Formula  System  Method  Remark  Result
otherwise H-saturated Si(110) surface  band of the antisymmetric Si-H stretch of SiH3 bonded to Si (one mode per cell) at the reacting site before the step SiH3* → SiH* + H2(g) (at two bonded surface atoms (Si-SiH3 and Si-H)), supercell cross-section 1.3 nm²  rev-vdW-DF2  -  band position (harmonic approximation) 2131 cm⁻¹
low quartz (SiO₂)  nearest-neighbor Kᵢ–C(Si) pair, charge 0, C1 symmetry, local vibrational mode: the highest of 3, mainly a stretch of O-C  PBEsol at r2SCAN's lattice  its lab check passed, but had no case like this  harmonic wavenumber ν̃ 1342 cm⁻¹